compound	system	functional	remark	result
Al₀.₂₅Ga₀.₇₅N(0001) with an overlayer of Al₂O₃	Al atom (bonded to 4 O at 1.77 to 1.88 Å; 2.0 Å from the defect's centre; 2.8 Å into the amorphous Al2O3 from the interface at the Ga face (0001) of Al0.25Ga0.75N) at an O vacancy (charge +1; spin moment 1 μB; 3.0 Å into the amorphous Al2O3 from the interface at the Ga face (0001) of Al0.25Ga0.75N) in a stack	PBEsol ΔSCF on HSE06 geometries	atoms' shifts narrowly missed their lab check; one small model of the interface; the glass has partly ordered; the frozen core made Al's shifts 12% off in test molecules; includes this model's interface dipole	Al 2p core-level shift in the initial-state approximation, relative to the average for atoms inside the Al₀.₂₅Ga₀.₇₅N in the absence of the defect 0.53 eV; final-state contribution to the Al 2p binding-energy shift relative to the mean line inside defect-free Al₀.₂₅Ga₀.₇₅N 0.20 eV
pseudomorphic Al₀.₂₅Ga₀.₇₅As/GaAs(001)	Al atom (bonded to 1 Ga at 2.41 Å and 3 As at 2.46 Å; bonded to the added Ga; 3.5 Å into the Al0.25Ga0.75As from the interface) at Ga on As's site (charge -1; spin moment 1 μB; 4.9 Å into the Al0.25Ga0.75As from the interface) in a stack	PBEsol ΔSCF on HSE06 geometries	atoms' shifts narrowly missed their lab check; one small model of the interface; the alloy is an ordered stand-in; not converged with the cell's size; the frozen core made Al's shifts 12% off in test molecules	contribution of initial-state effects to the aluminum 2p XPS shift compared with the same atom without the defect -0.86 eV; final-state component of the Al 2p CLS vs. the same atom in the defect-free cell -0.05 eV